First-principles data

| Crystal | Space group | Functional | Width of the Fermi-level window between the doping limits [eV] |
|---|---|---|---|
| copper magnesium vanadium oxide (CuMgVO4) | No. 63 | derived from HSE06, and from the study of doping limits (r2SCAN, against HSE06's band edges) | 1.06 |
| Cu2CdGeTe2Se2 | No. 42 | derived from HSE06, and from the study of doping limits (r2SCAN+rVV10, against HSE06's band edges) | 0.57 |
| calcium copper tin selenide (CaCu2SnSe4) | No. 82 | derived from HSE06, and from the study of doping limits (r2SCAN, against HSE06's band edges) | -0.75 |
| lithium strontium phosphide (LiSrP) | No. 194 | derived from HSE06, and from the study of doping limits (r2SCAN+rVV10, against HSE06's band edges) | 2.51 |
| calcium lutetium selenide (CaLu2Se4) | No. 62 | derived from HSE06, and from the study of doping limits (r2SCAN, against HSE06's band edges) | 2.19 |
| barium indium antimonide (BaIn2Sb4) | No. 62 | derived from HSE06, and from the study of doping limits (r2SCAN+rVV10, against HSE06's band edges) | 1.01 |
| Hg3CdTe4 | P-43m | derived from HSE06, and from the study of doping limits (r2SCAN+rVV10, against HSE06's band edges) | 1.15 |
| Cu4SiP8 | No. 88 | derived from HSE06, and from the study of doping limits (r2SCAN, against HSE06's band edges) | 1.28 |